{"formula": "CaNiO3", "sg": "P63/mmc", "xc": "DFT-r2SCAN", "net magnetic moment μ [Bohr magnetons per atom]": 0.0}
{"formula": "FrRbHfF6", "sg": "P63mc", "xc": "DFT-r2SCAN", "net magnetic moment μ [Bohr magnetons per atom]": 0.0}
{"formula": "BaKSb", "sg": "F-43m, cubic", "xc": "r2SCAN+rVV10", "net magnetic moment μ [Bohr magnetons per atom]": 0.0}
{"formula": "Ga2PdS4", "sg": "P2_1/c, monoclinic", "xc": "r2SCAN+rVV10", "net magnetic moment μ [Bohr magnetons per atom]": 0.0}
{"formula": "Cu2Se4SnTl2", "sg": "C222, orthorhombic", "xc": "DFT-HSE06", "net magnetic moment μ [Bohr magnetons per atom]": 0.0}
{"formula": "BrIrTe", "sg": "F-43m, cubic", "xc": "optB86b-vdW", "net magnetic moment μ [Bohr magnetons per atom]": 0.0}
{"formula": "CGe2N4", "sg": "Pc, monoclinic", "xc": "DFT-r2SCAN", "net magnetic moment μ [Bohr magnetons per atom]": 0.0}
{"formula": "AgLaPb", "sg": "F-43m, cubic", "xc": "DFT-PBE", "net magnetic moment μ [Bohr magnetons per atom]": 0.0}
{"formula": "BaV(PO4)2", "sg": "C2/m", "xc": "r2SCAN+U", "net magnetic moment μ [Bohr magnetons per atom]": 0.0}
{"formula": "I6PdPt2", "sg": "P2_1/c, monoclinic", "xc": "r2SCAN+rVV10", "net magnetic moment μ [Bohr magnetons per atom]": 0.0}
{"formula": "B4BeH16Mg", "sg": "P-4, tetragonal", "xc": "r2SCAN+rVV10", "net magnetic moment μ [Bohr magnetons per atom]": 0.0}
{"formula": "white tin (elemental tin)", "xc": "DFT-r2SCAN", "net magnetic moment μ [Bohr magnetons per atom]": 0.0}
{"formula": "CsIrO4", "sg": "I4_1/amd, tetragonal", "xc": "DFT-r2SCAN", "net magnetic moment μ [Bohr magnetons per atom]": 0.0}
{"formula": "AsCrTi", "sg": "Pnma, orthorhombic", "xc": "DFT-r2SCAN", "net magnetic moment μ [Bohr magnetons per atom]": 0.0}
{"formula": "CuH2Rb", "sg": "Fd-3m, cubic", "xc": "DFT-r2SCAN", "net magnetic moment μ [Bohr magnetons per atom]": 0.0}
{"formula": "CsCuZnS2", "sg": "Cmme", "xc": "DFT-r2SCAN", "net magnetic moment μ [Bohr magnetons per atom]": 0.0}